Calculated properties

Within r2SCAN+rVV10, FeB₂ in Pnma, no. 62 is found to have a theoretical density of 6.08 g/cm3, an energy relative to competing phases of 31 meV/atom and an energy of cohesion of 6.00 eV atom⁻¹.